Computed values

Compound, Space group, System, Functional, Result
Ag2Au3, P4/m, -, "r2SCAN, quasi-harmonic to first order", "mean linear thermal expansion coefficient at 300 K from r2SCAN 18.2 10⁻⁶/K; Grüneisen γ (300 K, r²SCAN) 3.01; thermal pressure coefficient αK_T at 300 K calculated with r²SCAN 7.05 MPa/K"
Ni5P4 (nickel phosphide), P6_3mc, -, "PBEsol+DMFT at 600 K with a fixed double counting, paramagnetic", energy gap from paramagnetic DMFT 0.0 eV; mass enhancement m*/m from DFT+DMFT 1.24; Sommerfeld constant per formula unit calculated within DMFT 8.6 mJ/(mol K²); largest instantaneous local magnetic moment along one axis from DMFT 1.01 Bohr magnetons; largest PM-state long-lived site magnetic moment along one axis calculated with DMFT 0.10 Bohr magnetons
β-Mo2N, -, -, PBEsol, magnetic moment 0.0 μ_B/atom
MgSc6Si2Se14, P3, -, r2SCAN, theoretical density 4.79 g/cm3; energy relative to competing phases 125 meV atom⁻¹; cohesive energy 4.50 eV/atom
intermetallic CaNi2Zn3, P6/mmm, "(20-21)-oriented surface, spin-restricted", r2SCAN, workfunction 4.0 eV
intermetallic Mn5Ir, Cmmm, (1 1 1)-oriented surface, r2SCAN, surface energy 2.0 J m⁻²
CaN2, I4/mmm, -, r2SCAN, theoretical density 2.93 g/cm3; energy relative to competing phases -72 meV atom⁻¹; cohesive energy 4.53 eV/atom; electronic density of states at the Fermi level N(E_F) 0.08 per eV per atom
Ra2Cu2VF12 (radium copper vanadium fluoride), P-1, -, r2SCAN+U, computed bandgap 1.6 eV